Computed values

r2SCAN meta-GGA predicts that W5Mo in Cmmm, no. 65 has a volume of 16 Å3/atom. SevenNet-0+D3(BJ) (machine-learned potential) gives BaSnF4 in P4/nmm, no. 129 a volume of 18 Å3/atom. rVV10 predicts that WTi3Se5Te3 in P3m1, no. 156 has a volume of 24 Å3/atom. SevenNet-0 (machine-learned potential) predicts that L10 NiPt in P4/mmm has a volume of 13 Å3/atom.